VCrB4 (vanadium chromium boride) in R-3m was studied in r2SCAN meta-GGA, where its min. optical phonon freq. equals 162 1/cm, its highest Γ-point phonon frequency without LO–TO splitting equals 989 1/cm and its rms vibrational wavenumber equals 567 1/cm.

Within r2SCAN+rVV10, KAg2SbS4 in I-42m is found to have a min. optical phonon freq. of -10 1/cm and an ω_max(Γ) with LO–TO splitting of 391 1/cm.

RbCdVSe4 (rubidium cadmium vanadium selenide) in I-4 was studied in r2SCAN+rVV10, where its min. optical phonon freq. equals 23 1/cm, its ω_max(Γ) with LO–TO splitting equals 376 1/cm and its frequency of Rb vibrating in phase with its periodic images equals 60 1/cm.

Within r2SCAN+rVV10, ordered Na0.5Li0.5Cl in Fd-3m is found to have a min. optical phonon freq. of 99 1/cm, an ω_min of the polar optical modes of 169 1/cm and a wavenumber span over which the real part of the dielectric function ε_1 is negative, within 30 to 330 cm⁻¹ of 115 1/cm.

Within r2SCAN meta-GGA, LaV2B6 (lanthanum vanadium boride) in Immm is found to have a min. optical phonon freq. of 166 1/cm, a highest Γ-point phonon frequency without LO–TO splitting of 803 1/cm and an rms vibrational wavenumber of 518 1/cm.

CsCuZnS2 (cesium copper zinc sulfide) in I-4m2 was studied in r2SCAN+rVV10, where its min. optical phonon freq. equals 57 1/cm, its ω_max(Γ) with LO–TO splitting equals 295 1/cm and its frequency of Cu vibrating in phase with its periodic images equals 98 1/cm.

CsCuCd2Te3 (cesium copper cadmium telluride) in Ama2 was studied in r2SCAN+rVV10, where its min. optical phonon freq. equals 21 1/cm, its ω_max(Γ) with LO–TO splitting equals 191 1/cm and its frequency of Cs vibrating in phase with its periodic images equals 33 1/cm.

Ruddlesden-Popper Sr2ZrO4 was studied in r2SCAN+rVV10, where its min. optical phonon freq. equals 35 1/cm and its ω_max(Γ) with LO–TO splitting equals 752 1/cm.